Computed values

Task: estimate the r²SCAN result for the (11-20) surface of La3AgGeS7 [P63] (ending in half a plane of Ag2Ge2S2 over S, from the bulk band edges).
Answer: ionisation energy 5.8 eV

Task: estimate the HSE result for an AgAlP₂S₆(001) slab [C2] (3 S termination above P, from the bulk band edges).
Answer: ionisation energy 6.4 eV

Q: What does r²SCAN give for the (100) surface of KBi2CuS4 [Cmc21] (ending in half a plane of KBi2CuS4 over KBi2CuS4, from the bulk band edges)?
A: The ionisation energy is 4.4 eV.

Q: What does HSE give for a LuBiO₄(021) slab [C2/c] (a half layer of O termination above a half layer of O and O, from the bulk band edges)?
A: The ionisation energy is 7.5 eV.

Q: What does r²SCAN give for the (101) surface of CdSbS2Br [C2/m] (ending in S over S and Br, from the bulk band edges)?
A: The ionisation energy is 6.4 eV.

Q: What does HSE give for a Tl₂AlF₅(100) slab [Cmcm] (a half layer of Tl termination above F, from the bulk band edges)?
A: The ionisation energy is 6.6 eV.

Q: What does HSE give for the (011) facet of silver tellurite (Ag₂TeO₃) [P2₁/c] (O termination above Te, from the bulk band edges)?
A: The ionisation energy is 5.8 eV.

Q: What does r²SCAN give for the (10-10) surface of Sc2AlF9 [P-3m1] (ending in half a plane of F over F, from the bulk band edges)?
A: The ionisation energy is 10.6 eV.

Q: What does r²SCAN give for a La₃Y₁₃O₂₄(211̄) slab [C2] (2 O termination above O, from the bulk band edges)?
A: The ionisation energy is 5.8 eV.

Task: estimate the HSE result for a Mg₃PdO₂(BO₃)₂(100) slab [C2/m] (O termination above Mg, O and B, from the bulk band edges).
Answer: ionisation energy 7.6 eV

Q: What does HSE give for the (100) facet of CaB₃O₅(OH) [Pna2₁] (O termination above H, from the bulk band edges)?
A: The ionisation energy is 8.2 eV.

Task: estimate the HSE result for a Mn₃SiO₄F₂(100) slab [Pnma] (2 F termination above MnO, from the bulk band edges).
Answer: ionisation energy 6.6 eV

Task: estimate the HSE result for a Co(C₄H₆N₈)(N₃)₂(011̄) slab [P1̄] (HN₃ termination above CHN₃, from the bulk band edges).
Answer: ionisation energy 6.0 eV

Task: estimate the HSE result for an YMgScSe₄(001) slab [Imma] (a half layer of Mg termination above Sc₂Se₄, from the bulk band edges).
Answer: ionisation energy 6.3 eV

Q: What does r2SCAN+U give for a Sr₂MnMoO₆(001) slab [I4/m] (O termination above 2 Sr, from the bulk band edges)?
A: The ionisation energy is 2.9 eV.

Q: What does r²SCAN give for a half-Heusler TiPtGe(110) slab (TiPtGe termination above TiPtGe, from the bulk band edges)?
A: The ionisation energy is 4.6 eV.